DFT results

When H in an interstitial position (H_i) in Cu3PS2Se2 in Pmn21, orthorhombic is calculated with r2SCAN, against HSE06's band edges, the donor ionization energy is 0.94 eV, the acceptor level above the VBM is 0.72 eV, the deepest defect transition level, from the nearer of the VBM and CBM is 0.72 eV and the ΔE_form(H_i, q = +1) at the VBM is 1.11 eV.
We ran r2SCAN on Al4Be4Gd3O16Sc in Pm, monoclinic and found that its shear modulus of elasticity is 82 GPa and its elastic modulus is 214 GPa.